1. LaYBi (P4/nmm): r²SCAN elastic tensor component C33 119.2 GPa, elastic tensor component C44 25.98 GPa, VRH Poisson's ratio 0.256, aggregate compressional wave velocity VP 3.633 km/s, speed of sound (shear waves, polycrystal) 2.082 km/s, Debye temperature derived from elastic moduli 215.1 K
2. tetragonal BiLaO2Br2 (P4mm): HSE06+D3 median ħω of optical transitions 7.758 eV